DFT results

Er-Zr-Fe-Sn compound ErZr4Fe5Sn5 (R3m)
functional: DFT (PBE)
mean atomic volume: 20.8 Å³ per atom

Mn-Os-Ga compound MnOs6Ga (P-6m2)
functional: hybrid DFT (HSE06)
mean atomic volume: 13.4 Å³ per atom